Simulation summary

- amorphous InGaZnO4 (cooled at 3 K/ps), O atom (bonded to 2 In and 1 Ga; 3.75 Å from the defect) at interstitial H (charge +1; as a hydroxyl; nearest metals Zn at 2.4 Å, Zn at 2.4 Å, In at 2.5 Å, Ga at 2.6 Å and Ga at 2.9 Å): r²SCAN (remark: not checked against measurements; a learned potential made the glass; includes a lasting rearrangement of the glass; without the cell's charged background, about 0.2 eV higher per unit of positive charge; with the core hole its sign may differ) ΔEB(O 1s, initial state) with respect to the pristine-film O average -0.96 eV, defect-induced initial-state shift in the O 1s binding energy of the same atom 0.14 eV
- a-SiO2 with 4.1 Si-CH3 groups/nm², etch step (*O)3Si(CH3) + HF(g) + HF(g) → (*O)2SiF(CH3) + *OH + HF(g) (HF breaking the Si-O back bond, with a second HF as the proton's relay), at the Si atom initially coordinated to three O at 1.61, 1.64 and 1.66 Å and one C at 1.84 Å, breaking the 1.66 Å bond, 1.45 nm² supercell: transition-state theory on r2SCAN+rVV10 (remark: this method missed its lab check on barriers; may include the release of crowding strain; one patch of a glass that a learned potential made; one site of one small amorphous model) log10(k/s⁻¹) for barrier crossing from the adsorbed state at 25 °C -5.4, log10(k/s⁻¹) for barrier crossing from the adsorbed state at 250 °C 1.6, log10(k/s⁻¹) for barrier crossing from the adsorbed state at 600 °C 5.1
- Mo5Si3 [#140], hop of a host Mo atom into an adjacent Mo vacancy, 2.45 Å hop between symmetry-equivalent Mo sites (Wyckoff 4b), jump vector (0, 0, -0.5) in fractional coordinates: RPBE + a wind-force scattering model (remark: the same calculation in r2SCAN missed its lab check; its sign is often wrong in transition metals) electron-wind parameter K = ρZ_wind for I ∥ jump vector, counted negative when the wind drives the atom along the electron flow -232 micro-ohm cm
- initially bare monoclinic HfO2(-111), after adsorbing 1.5 HBr per nm², removal of one surface atom as H2O(g), 1.31 nm² cell: r2SCAN+rVV10 (remark: not checked against measurements; an upper bound) E_removal (easiest site found, any ligands from the surface) 2.85 eV
- bare platinum(111), reaction Ru(tmm)(CO)3 → C7H5O3Ru* + H* (by C-H scission; Ru(tmm)(CO)3 = tricarbonyl(trimethylenemethane)ruthenium) at a full inhibitor layer of (dimethylamino)trimethylsilane (bound by SiMe3(NMe2) → SiC5H14N* + ½ H2; 1.8 per nm²), supercell area 1.67 nm², p_gas = 10 Pa: transition-state theory on r2SCAN+rVV10 (remark: not checked against measurements; other bonds change too; the inhibitors move aside, over an unknown barrier; with estimated vibrations) log10 of the site-normalized net reaction rate in s⁻¹ at 150 °C, with competing channels neglected -10.1, log10 of the site-normalized net reaction rate in s⁻¹ at 250 °C, with competing channels neglected -8.6, log10 of the site-normalized net reaction rate in s⁻¹ at 350 °C, with competing channels neglected -7.5
- gas-phase reaction Pb(OiPr)4 → PbH(OiPr)3 + Me2CO: ωB97M-V//PBE0-D3(BJ) (remark: not checked against measurements) ΔH^‡(298 K), single step 178.2 kJ mol⁻¹, one-step Gibbs energy of the transition state relative to the reactants at 298 K and 1 bar 172 kJ mol⁻¹, one-step Gibbs energy of the transition state relative to the reactants at 500 K and 1 bar 167 kJ mol⁻¹, one-step Gibbs energy of the transition state relative to the reactants at 700 K and 1 bar 163 kJ mol⁻¹
- α-GeTe, interstitial silicon atom (Si_i): r2SCAN+rVV10 (remark: the spin is unsure; a lower state may be missing; the guest may have taken a host atom's site) number of unpaired electrons (q = +2) 0.0
- Si (Fd-3m) with Bi on 0.781% of the Si sites (3.9×10²⁰ cm⁻³), periodic array of neutral dopants, at the undoped r2SCAN lattice, no spin-orbit coupling: LAK on r2SCAN geometries (remark: the same calculation in HSE06 missed its lab check) theoretical energy gap change of the dopant-free host with an equal number of excess electrons in a homogeneous neutralizing background -0.002 eV, m*e,opt of the undoped host at matched carrier density with jellium compensation 0.341 m_0, unscreened Drude plasma energy with the dopants replaced by jellium at the same free-electron density 1.25 eV
- a-InGaZnO (In:Ga:Zn = 2:1:1), In atom (bonded to 5 O at 2.05 to 2.26 Å), quenched structure 6, no defects: LAK on r2SCAN geometries (remark: such values missed their lab check, which had only other elements; a learned potential made the glass) ¹¹⁵In NMR quadrupolar coupling parameter C_Q -146 MHz
- Cu adatom on Al-terminated D513 Cu2Al3(0001), topmost atoms moved to the most favorable positions found, as-cut periodicity retained: RPBE + transition-state theory with r2SCAN vibrations (remark: the same calculation in r2SCAN missed its lab check on pure metals' adatoms; this form of the face wouldn't be stable in equilibrium) decimal logarithm of the defect diffusivity in cm²/s at 300 °C -10.5
- the reaction CH3C(CH)OH* → CH3C(C)OH* + H* on Ru/Si-terminated CsCl-type RuSi(110): RPBE//rev-vdW-DF2 (remark: not checked against measurements) ΔE_rxn (species adsorbed separately) -0.12 eV
- dissociation of adsorbed Ni(CO)3 into adsorbed Ni(CO)2 and CO on Ni/Si-terminated NiSi(010) (lattice parameters b < a < c): RPBE//rev-vdW-DF2 (remark: this method puts whole depositions too far uphill) ΔE_rxn (species adsorbed separately) -0.43 eV